First-principles data

Q: What does r2SCAN give for AgRu2(P2O7)2 (P-1)?
A: The states at the Fermi level per eV per atom of its element (Ag 4d) is 0.010, the states at the Fermi level per eV per atom of its element (Ru 4d) is 1.18, the states at the Fermi level per eV per atom of its element (P 3p) is 0.013 and the states at the Fermi level per eV per atom of its element (O 2p) is 0.048.

Task: estimate the r2SCAN result for Fe5RhPt4 (Pmmm).
Answer: states at the Fermi level per eV per atom of its element (Fe 3d) 0.49, states at the Fermi level per eV per atom of its element (Rh 4d) 0.36 and states at the Fermi level per eV per atom of its element (Pt 5d) 0.21

Task: estimate the r2SCAN result for Mn2N (C2/m).
Answer: states at the Fermi level per eV per atom of its element (Mn 3d) 0.32 and states at the Fermi level per eV per atom of its element (N 2p) 0.10

Q: What does r2SCAN give for BaGa12Ge4 (Im-3)?
A: The states at the Fermi level per eV per atom of its element (Ba 5d) is 0.26, the states at the Fermi level per eV per atom of its element (Ga 4s) is 0.050, the states at the Fermi level per eV per atom of its element (Ga 4p) is 0.29, the states at the Fermi level per eV per atom of its element (Ge 4s) is 0.042 and the states at the Fermi level per eV per atom of its element (Ge 4p) is 0.29.

Q: What does r2SCAN give for Ag3GeO4 (P-43n)?
A: The states at the Fermi level per eV per atom of its element (Ag 4d) is 0.44, the states at the Fermi level per eV per atom of its element (Ge 4s) is 0.001, the states at the Fermi level per eV per atom of its element (Ge 4p) is 0.021 and the states at the Fermi level per eV per atom of its element (O 2p) is 0.33.

Task: estimate the r2SCAN result for LaCoRhSi2 (I-4m2).
Answer: states at the Fermi level per eV per atom of its element (La 5d) 0.68, states at the Fermi level per eV per atom of its element (La 4f) 0.070, states at the Fermi level per eV per atom of its element (Co 3d) 0.65, states at the Fermi level per eV per atom of its element (Rh 4d) 0.42 and states at the Fermi level per eV per atom of its element (Si 3p) 0.30

Task: estimate the r2SCAN+rVV10 result for La2MgAlTe5 (Cmc2_1).
Answer: states at the Fermi level per eV per atom of its element (La 5d) 0.55, states at the Fermi level per eV per atom of its element (La 4f) 0.15, states at the Fermi level per eV per atom of its element (Al 3p) 0.13, states at the Fermi level per eV per atom of its element (Te 5s) 0.011 and states at the Fermi level per eV per atom of its element (Te 5p) 0.042

Q: What does r2SCAN give for VMnCoRu (F-43m)?
A: The states at the Fermi level per eV per atom of its element (V 3d) is 0.38, the states at the Fermi level per eV per atom of its element (Mn 3d) is 0.13, the states at the Fermi level per eV per atom of its element (Co 3d) is 0.13 and the states at the Fermi level per eV per atom of its element (Ru 4d) is 0.11.

Task: estimate the r2SCAN result for CaZnGa (C2/m).
Answer: states at the Fermi level per eV per atom of its element (Ca 3d) 0.40, states at the Fermi level per eV per atom of its element (Zn 3d) 0.009, states at the Fermi level per eV per atom of its element (Ga 4s) 0.027 and states at the Fermi level per eV per atom of its element (Ga 4p) 0.51

Q: What does r2SCAN give for SrLa2YRu (P4/mmm)?
A: The states at the Fermi level per eV per atom of its element (Sr 4d) is 0.60, the states at the Fermi level per eV per atom of its element (La 5d) is 1.00, the states at the Fermi level per eV per atom of its element (La 4f) is 0.099, the states at the Fermi level per eV per atom of its element (Y 4d) is 0.64 and the states at the Fermi level per eV per atom of its element (Ru 4d) is 0.24.

Task: estimate the r2SCAN result for V6AlGe (Pm-3).
Answer: states at the Fermi level per eV per atom of its element (V 3d) 1.28, states at the Fermi level per eV per atom of its element (Al 3p) 0.23, states at the Fermi level per eV per atom of its element (Ge 4s) 0.019 and states at the Fermi level per eV per atom of its element (Ge 4p) 0.17

Q: What does r2SCAN give for V3Rh2Ir (Ima2)?
A: The states at the Fermi level per eV per atom of its element (V 3d) is 0.69, the states at the Fermi level per eV per atom of its element (Rh 4d) is 0.26 and the states at the Fermi level per eV per atom of its element (Ir 5d) is 0.18.

Q: What does r2SCAN+rVV10 give for OsBr2Cl8 (C2/m)?
A: The states at the Fermi level per eV per atom of its element (Os 5d) is 0.64, the states at the Fermi level per eV per atom of its element (Br 4p) is 0.27 and the states at the Fermi level per eV per atom of its element (Cl 3p) is 0.21.

Task: estimate the r2SCAN result for WC-type MoP.
Answer: states at the Fermi level per eV per atom of its element (Mo 4d) 0.63 and states at the Fermi level per eV per atom of its element (P 3p) 0.076

Q: What does r2SCAN give for Ti2NbAuC (P4/mmm)?
A: The states at the Fermi level per eV per atom of its element (Ti 3d) is 1.23, the states at the Fermi level per eV per atom of its element (Nb 4d) is 1.02, the states at the Fermi level per eV per atom of its element (Au 5d) is 0.17 and the states at the Fermi level per eV per atom of its element (C 2p) is 0.049.

Task: estimate the r2SCAN result for Y2IrPd3In2 (P3m1).
Answer: states at the Fermi level per eV per atom of its element (Y 4d) 0.68, states at the Fermi level per eV per atom of its element (Ir 5d) 0.46, states at the Fermi level per eV per atom of its element (Pd 4d) 0.16, states at the Fermi level per eV per atom of its element (In 5s) 0.055 and states at the Fermi level per eV per atom of its element (In 5p) 0.61

Q: What does r2SCAN give for TiV2Ga3 (Cmmm)?
A: The states at the Fermi level per eV per atom of its element (Ti 3d) is 0.63, the states at the Fermi level per eV per atom of its element (V 3d) is 0.66, the states at the Fermi level per eV per atom of its element (Ga 4s) is 0.011 and the states at the Fermi level per eV per atom of its element (Ga 4p) is 0.12.

Q: What does r2SCAN+rVV10 give for Sn3Bi (Immm)?
A: The states at the Fermi level per eV per atom of its element (Sn 5s) is 0.085, the states at the Fermi level per eV per atom of its element (Sn 5p) is 0.37, the states at the Fermi level per eV per atom of its element (Bi 6s) is 0.043 and the states at the Fermi level per eV per atom of its element (Bi 6p) is 0.43.

Q: What does r2SCAN give for Ca3Pd2Pt (Cmmm)?
A: The states at the Fermi level per eV per atom of its element (Ca 3d) is 0.21, the states at the Fermi level per eV per atom of its element (Pd 4d) is 0.14 and the states at the Fermi level per eV per atom of its element (Pt 5d) is 0.14.

Task: estimate the r2SCAN result for PdAg4Au5 (P4/mmm).
Answer: states at the Fermi level per eV per atom of its element (Pd 4d) 0.45, states at the Fermi level per eV per atom of its element (Ag 4d) 0.041 and states at the Fermi level per eV per atom of its element (Au 5d) 0.096

Task: estimate the r2SCAN result for Ba2MgGa2 (C2/m).
Answer: states at the Fermi level per eV per atom of its element (Ba 5d) 0.75, states at the Fermi level per eV per atom of its element (Ga 4s) 0.024 and states at the Fermi level per eV per atom of its element (Ga 4p) 0.74

Task: estimate the r2SCAN result for TaPt2Zn (P4/mmm).
Answer: states at the Fermi level per eV per atom of its element (Ta 5d) 0.66, states at the Fermi level per eV per atom of its element (Pt 5d) 0.20 and states at the Fermi level per eV per atom of its element (Zn 3d) 0.006

Q: What does r2SCAN give for MoPt3 (P4/mmm)?
A: The states at the Fermi level per eV per atom of its element (Mo 4d) is 0.92 and the states at the Fermi level per eV per atom of its element (Pt 5d) is 0.59.

Task: estimate the r2SCAN result for Sr2Ni3Sn5 (Ibam).
Answer: states at the Fermi level per eV per atom of its element (Sr 4d) 0.35, states at the Fermi level per eV per atom of its element (Ni 3d) 0.45, states at the Fermi level per eV per atom of its element (Sn 5s) 0.052 and states at the Fermi level per eV per atom of its element (Sn 5p) 0.32